First-principles data

We ran DFT-PBE on MgCdZn2O4 in R3m (+0.75% biaxial strain in the (0001) plane) and found that its cell volume per atom is 13.5 Å³ per atom.
We ran MACE-MPA-0 (machine-learned potential) on B1 InSe and found that its cell volume per atom is 26.5 Å³ per atom.